First-principles data

Task: estimate the r2SCAN ΔSCF on r2SCAN+rVV10 geometries result for a surface Al atom (bonded to 4 O; 2.4 Å below the adsorbate-free surface's top heavy atom) beside intact adsorbed AlCl3 on bare amorphous Al2O3 (coverage 0.90 per nm²) (remark: its lab check passed, but had no case like this; one small patch, and a learned potential made the glass; partly dissociated, with a bond stretched by over 18%; a bond of the surface opens).
Answer: XPS chemical shift of Al 2p3/2 from the substrate component 0.59 eV, initial-state contribution to the substrate-referenced aluminum 2p3/2 binding-energy shift 0.52 eV and Al 2p3/2 XPS shift due to final-state effects, measured from the substrate's own peak 0.07 eV

Q: What does PBEsol give for CoSi2 (Fm-3m, No. 225) (fluorite structure, hydrostatically stretched to 2 GPa tension then sheared on (001) along [110], all other stresses relaxed, zero strain and stress at the stretched state) (remark: past the first instability in r2SCAN)?
A: The shear force per unit deformed area at 35% shear strain is 24.5 GPa and the shear force per unit deformed area at 38.5% shear strain is 24.0 GPa.

Task: estimate the r2SCAN on r2SCAN+rVV10 geometries result for the reaction Si-N + HCl → Si-Cl + H-N of one molecule with one Si-N bond in amorphous phase of Hf2Si2O5N2 (cleavage of one typical 1.72 Å bond between the attacked Si (bonded to 2 O, 2 N) and N (bonded to 3 Si, at 109° and 128° to the cleaved bond)) (remark: the same calculation in r2SCAN+rVV10 missed its lab check on reaction energies; a learned potential made the glass; other bonds change too; the search is unsure in glasses with a metal; the attacked bond doesn't fully break).
Answer: Δ_rE relative to the infinitely separated molecule and glass, negative if exoergic 1.05 eV

Task: estimate the rev-vdW-DF2 result for S/PtSi(011) (Si-terminated surface) (axis convention b < a < c, θ(S) = 1.3 nm⁻², most favourable site).
Answer: lowest of the three S normal-mode frequencies in a rigid host 89 cm-1, wavenumber ν̃ of the second highest of three localised sulfur vibrations in a static lattice 94 cm-1 and frozen-host frequency of the hardest of the three vibrational modes of the sulfur atom 400 cm-1

Task: estimate the rev-vdW-DF2 result for an ordered monolayer of the phosphonic acid C12H27O3P (R-PO(OH)2 → RPO3H* + ½ H2, R = dodecyl) on bare TiC(100) surface (coverage 3.57 molecules nm⁻², 1 per surface cell) (remark: this kind of calculation missed its lab check; such changes were mostly too negative).
Answer: work function shift ΔΦ on coating -0.16 eV

Task: estimate the LAK on r2SCAN geometries result for a Ga atom (bonded to 4 O; to 5 O without the defect; 3.95 Å from the defect) at an O vacancy with one H 2.1 Å away (charge -1; as H on metal; the missing O was bonded to 2 In and 1 Ga; the metals nearest to the vacant site are Ga at 1.6 Å, In at 2.0 Å, In at 2.2 Å, In at 3.7 Å and Ga at 3.7 Å) in amorphous ternary oxide containing indium and gallium in a mole ratio of 1 to 1 (remark: such values missed their lab check; a learned potential made the glass; it may ionize in a larger cell; metals trap two of the electrons, and in HSE06 such forms are almost never as stable as charge +1).
Answer: ⁷¹Ga C_Q 21.2 MHz

Q: What does r2SCAN + one-dimensional multiphonon theory with HSE06 coupling give for a substitutional oxygen impurity at the nitrogen site next to a substitutional aluminum impurity at the silicon site (O(N)–Al(Si)) in β-N4Si3 (P63/m, No. 176) (N site type: 3 × Si at mean 1.73 Å, spin polarization 1 μB at q = -1 and 0 μB at q = -2) (remark: one charge is never the lowest (negative U); the pair isn't bound at some charges; from an extrapolated curve; other routes probably dominate; such values missed their lab check badly, and real capture can be far faster)?
A: The σ_p(T = 300 K) for direct multiphonon capture of a hole at a defect of charge -2 is 1.3e-22 cm².

Q: What does optB86b-vdW on r2SCAN geometries give for calcium diffusion by exchange with a vacancy in NTa (P-62m, No. 189) (on the Ta sublattice, in a pair with one Ta vacancy) (remark: not checked against measurements; activation energies built on it missed their lab check)?
A: The in-plane migration barrier, (001) plane is 3.73 eV, the E_m (3D), upper bound is 4.08 eV and the energy of the highest solute–vacancy exchange transition state above the lowest-energy solute–vacancy pair is 1.57 eV.